First-principles data

crystal  system  functional  remark  closest approach of the molecule's F to any surface Al atom [angstrom]  closest approach of the molecule's Mo to any surface O atom [angstrom]  maximum Mo-F bond elongation upon adsorption [%]  net molecular charge in the adsorbed state (Bader partitioning) [e]
amorphous Al2O3 bearing 7.2 fluorine atoms per square nanometer  MoF6 adsorbed, 1.11 nm² cell  r2SCAN+rVV10  a lower, reacted state exists; includes a rearrangement of the surface; one patch of a glass that a learned potential made; the slab has a lower form  1.74  1.87  18  -0.55